DFT results

orthorhombic AlKCs<sub>2</sub>As<sub>2</sub> in Ibam by r²SCAN+rVV10 => electron mass parallel to the a-axis 0.18 m_0, conduction-band effective mass along b 0.24 m_0, m<sub>e</sub>* along c 0.24 m_0